Calculated properties

ordered Ga0.125Al0.875N (space group #8), Co replacing Al, an ordered alloy, on the 2a site with 4 N neighbours at a mean 1.90 Å; r2SCAN meta-GGA (remark: this charge state isn't settled); closest cobalt–nitrogen distance, charge state +1: 1.89 Å; cobalt displacement from the lattice site in the +1 charge state: 0.00 Å
YAl3N4 (space group #8), Co replacing Al, an ordered alloy, on the 2a site with 4 N neighbours at a mean 1.96 Å; r2SCAN meta-GGA; closest cobalt–nitrogen distance, charge state -1: 2.01 Å; cobalt displacement from the lattice site in the -1 charge state: 0.07 Å; closest cobalt–nitrogen distance, charge state -2: 1.95 Å; cobalt displacement from the lattice site in the -2 charge state: 0.58 Å